First-principles data

Within HSE06 hybrid DFT, BaPdIn2 in Cmcm is found to have a computed band gap E_g of 0.00 eV.